Calculated properties

At the MS-PBEl level, As2CrZr6 (P-62m) (under 20 GPa) shows a density of states within about 0.2 eV of the Fermi level of 0.652 states/eV per atom. At the optB88-vdW level, AlCuLa (P-6m2) (lattice fixed to that of LaPdAl) shows a density of states within about 0.2 eV of the Fermi level of 1.148 states/eV per atom and a mean Fermi velocity of 2.730 10⁵ m/s. At the MS1 level, AlC2RuTi4 (P-6m2) shows a density of states within about 0.2 eV of the Fermi level of 0.616 states/eV per atom. At the r2SCAN+SOC level, Cr7Ge (Pm-3) shows a density of states within about 0.2 eV of the Fermi level of 0.759 states/eV per atom. At the WC level, Cr3Ta2 (I4/mmm) shows a density of states within about 0.2 eV of the Fermi level of 0.705 states/eV per atom. At the SG4 level, Ir7Sn (Fm-3m) (remark: doubtful) shows a density of states within about 0.2 eV of the Fermi level of 0.722 states/eV per atom. At the DFT-r2SCAN level, CTa2Zr (Cmmm) shows a density of states within about 0.2 eV of the Fermi level of 0.527 states/eV per atom and a mean Fermi velocity of 3.911 10⁵ m/s. According to DFT-HSE06, A15 PdV3 (uniaxial strain ∥ [111]: +1.5%) has a density of states within about 0.2 eV of the Fermi level of 1.134 states/eV per atom, an energy relative to the unstrained cell of 1.984 meV/atom and a uniaxial stress, positive in tension of 3.077 GPa. At the BEEF-vdW level, NiAs-type titanium monoantimonide shows a density of states within about 0.2 eV of the Fermi level of 0.891 states/eV per atom. At the DFT-r2SCAN level, Hg2Pb2Se5Sn (R3m) shows a density of states within about 0.2 eV of the Fermi level of 0.135 states/eV per atom. At the v2-sregTM level, SbSrTi (I4/mmm) shows a density of states within about 0.2 eV of the Fermi level of 1.079 states/eV per atom. At the DFT-HSE06 level, SnCd4SSe4 (R3m) shows a density of states within about 0.2 eV of the Fermi level of 0.057 states/eV per atom.